Calculated properties

Formula & Symmetry & Case & Method & Result \\
\hline
Pb3Th5O4 & No. 123 & - & r2SCAN meta-GGA & shear modulus 25 GPa; modulus of elasticity in tension 70 GPa \\
Rb2KAg9Au6 & P6/mmm & (21-30) surface & r2SCAN meta-GGA & E_surf 0.72 J/m^2 \\
nickel monoboride & No. 63 & - & r2SCAN meta-GGA & transport spin polarisation Pt (negative for minority spin) 0.00 %; minimum plasma frequency over all directions 4.30 eV; maximum plasma frequency over all directions 5.72 eV; ρλ 10.9 10⁻¹⁶ Ω m²; ρ × λ (best axis) 8.7 10⁻¹⁶ Ω m²; ρλ along the worst axis 14.3 10⁻¹⁶ Ω m² \\
Sc3Zr2N5 & No. 71 & spin-orbit: if heavy & phonons alone in r2SCAN, at 300 K & intrinsic (phonon-limited) resistivity ρe-ph at T = 300 K (r²SCAN plus SOC correction, if any) 13.06 μΩ cm; r2SCAN electron mean free path at 300 K, including any spin-orbit correction 12.0 nm \\